DFT results

Formula  Space group  Theory  Remark  S-wave velocity of the polycrystalline material [km/s]  Debye temperature from elastic wave velocities [K]
Sc3InYN5  Imm2  PBEsol  -  4.809  690.9
ZnCdMgSe$_2$S  P1, #1  SevenNet-l3i5 (machine-learned potential)  -  1.969  223.9
BaGd2O3  P-3m1  r2SCAN  not the ground state  2.782  360.8
Zn$_4$CdMgTe$_6$  Pmm2, #25  PBEsol  -  1.875  201.6
Pb$_5$CdSe$_6$  C2/m, #12  PBEsol  -  1.770  195.2
SnIrSe  P2$_1$/c, #14  PBEsol  -  2.671  325.6
Cd$_4$BeSeTe$_4$  Imm2, #44  PBEsol  -  1.685  180.9
CGeSi$_4$  Imm2, #44  r2SCAN  -  4.967  638.7